Simulation summary

Q: What does PBEsol give for the neutral V_O defect in pyrochlore iridate Y2Ir2O7 (O-rich limit)?
A: The E_form is 3.77 eV.

Q: What does r²SCAN give for the neutral v_O defect in alpha-zinc pyrovanadate (O-rich limit)?
A: The E_form is 4.05 eV.